Relaxed structures from a DFT study of the aqueous cleavage of the Si-Si bond of Si(OH)3-SiH2OH (a cluster model of silicon) by F⁻; 3 further explicit waters

They can include metastable forms and fragments. Learned potentials proposed many of the starting structures.

An intermediate (1 F, 12 H, 7 O and 2 Si atoms, charge -1, singlet), relaxed in B3LYP-D4 in a continuum of water:
22
pbc="F F F"
O -0.913 -0.326 1.049
Si -1.215 -0.477 -0.684
O -2.842 -0.154 -0.394
O -0.649 -2.083 -0.68
Si 0.231 1.228 -1.405
O 1.081 1.999 -0.17
F -1.584 -0.662 -2.439
O 1.792 -2.443 0.505
O -0.67 2.199 1.934
O 2.758 0.116 1.169
H -0.89 1.26 1.683
H -3.361 -0.126 -1.21
H -0.662 -2.484 -1.562
H 1.298 0.718 -2.311
H -0.51 2.264 -2.19
H 2.2 0.772 0.702
H 0.9 -2.381 0.082
H 1.649 -2.959 1.313
H -1.475 2.708 1.752
H 0.518 2.232 0.609
H -0.038 -0.641 1.319
H 2.382 -0.76 0.926

An intermediate (1 F, 12 H, 7 O and 2 Si atoms, charge -1, singlet), relaxed in B3LYP-D4 in a continuum of water:
22
pbc="F F F"
O 1.498 1.337 -0.065
Si 2.21 -0.013 -0.634
O 1.957 -1.307 0.306
O 1.861 -0.202 -2.208
Si -1.147 -1.777 1.085
O -1.668 -0.116 1.428
F 3.811 0.204 -0.628
O 0.393 1.377 2.338
O -0.753 -0.346 -2.788
O -1.284 1.444 -0.808
H 1.182 1.354 0.887
H 0.979 -1.542 0.54
H -0.404 0.83 2.107
H -1.656 -2.479 2.344
H -2.288 -2.238 0.179
H -2.547 -0.006 1.823
H 0.863 0.871 3.018
H 0.902 -0.272 -2.477
H -0.985 0.036 -3.649
H -1.071 0.311 -2.115
H -1.52 0.907 -0.013
H -0.333 1.626 -0.67
